According to DFT (r2SCAN), a neutral Au vacancy in Sr2IrAuIn4 [Amm2] (32-atom cell) has a density of states within about 0.4 eV of the Fermi level of 0.469 states/eV per atom.

At the DFT (LDA) level, neutral W_Nb in Nb₃W [R3̄m, rhombohedral] (calculated in a cell of 32 atoms) shows a density of states within about 0.4 eV of the Fermi level of 1.105 states/eV per atom.

At the vdW-DF-cx level, Bi_Sn in TiSnNbS₆ [Cm, monoclinic] (doped with 25% bismuth) shows a density of states within about 0.4 eV of the Fermi level of 0.316 states/eV per atom.

At the DFT (r2SCAN) level, MnFe₂ZnN [P4/mmm, tetragonal] shows a density of states within about 0.4 eV of the Fermi level of 0.510 states/eV per atom, a spin polarisation near the Fermi level of -64.34 % and a largest spin moment on one atom of 3.226 μB.